formula; space group; case; theory; result
iridium ditelluride (IrTe2); C2/m; neutral Ir vacancy, site 2a at 0 0 0, Ir-rich; DFT-r2SCAN; "unrelaxed formation energy E_f 1.48 eV; total magnetic moment change ΔM 0.0 μ_B"
delta-AuSn; P63/mmc; neutral Au vacancy, Au-rich; DFT-r2SCAN; unrelaxed formation energy E_f 0.76 eV
zinc silicate-III; Pnma; neutral Zn vacancy, Zn-rich; DFT-r2SCAN; "unrelaxed formation energy E_f 7.63 eV; total magnetic moment change ΔM 2 μ_B"
r-TiAl2; -; neutral Al vacancy, site 8e at 0 0.25 0.12, Al-rich; DFT-r2SCAN; "unrelaxed formation energy E_f 2.16 eV; total magnetic moment change ΔM 0.0 μ_B"
Co2Al9; P21/c; neutral Al vacancy, site 2a at 0 0 0, Al-rich; DFT-r2SCAN; "unrelaxed formation energy E_f 1.94 eV; total magnetic moment change ΔM 0.0 μ_B"
monoclinic titanium monoxide; -; neutral O vacancy, site 4i at 0.18 0 0.32, O-rich; r2SCAN+U; unrelaxed formation energy E_f 6.54 eV
InGa3N4; Cm; neutral Ga vacancy, site 2a at 0.25 0 0.58, Ga-rich; DFT-r2SCAN; "unrelaxed formation energy E_f 8.06 eV; total magnetic moment change ΔM 1 μ_B"
NiPdSi2; P21/m; neutral Pd vacancy, Pd-rich; DFT-r2SCAN; "unrelaxed formation energy E_f 2.69 eV; total magnetic moment change ΔM 0.0 μ_B"
tetragonal barium peroxide; -; neutral Ba vacancy, Ba-rich; DFT-r2SCAN; "unrelaxed formation energy E_f 8.27 eV; total magnetic moment change ΔM 2 μ_B"
Na4CP2O7·2H2O; P-4; neutral Na vacancy, site 4h at 0.03 0.3 0.14, Na-rich; r2SCAN+rVV10; "unrelaxed formation energy E_f 4.86 eV; total magnetic moment change ΔM 1 μ_B"
GaAlAsP; R3m; neutral As vacancy, As-rich; DFT-r2SCAN; "unrelaxed formation energy E_f 4.55 eV; total magnetic moment change ΔM 1 μ_B"
BABF (BaAl(BO3)F2); P-62c; neutral F vacancy, F-rich; DFT-r2SCAN; "unrelaxed formation energy E_f 6.85 eV; total magnetic moment change ΔM 1 μ_B"